[r²SCAN+rVV10] Mn1 Sb1 Zn1 (#11): mean atomic volume = 18.5 Å^3/atom
[r2SCAN meta-GGA] Be1 Ca1 F4 (#14): magnetization M = 0.00 Bohr magnetons per atom
[r2SCAN meta-GGA] Sr2NiIrO6 (P21/c): theoretical minimum direct energy gap = 0.82 eV
[r2SCAN meta-GGA] O5 Se6 Sn4 Sr3 (#8): theoretical band gap = 1.81 eV
[r²SCAN+U] Co1 F6 Fe1 (#14): mean atomic volume = 12.7 Å^3/atom
[r2SCAN meta-GGA] Mg1 O12 Pb4 Ti2 W1 (#139): E_form = -2.30 eV atom⁻¹
[r²SCAN+rVV10] CuC2NH2I (#2): mean atomic volume = 14.7 Å^3/atom
[r2SCAN meta-GGA] B2 Co1 Fe5 (#140): E_form = -0.10 eV atom⁻¹